Calculated properties

Calculations on an O vacancy near the interface of SiO2 on Si(001) (0.1 Å into the Si from interface 1, total charge 0, reaction: Si-Si + HF → Si-F + H-Si) with r2SCAN+rVV10 (remark: one path at one site in one model; not checked against measurements) yield an energy of the initial state relative to the neutral site alone and HF in the gas of -0.51 eV, an energy of the transition state relative to the neutral site alone and HF in the gas of 0.90 eV and an energy of the final state relative to the neutral site alone and HF in the gas of -1.08 eV.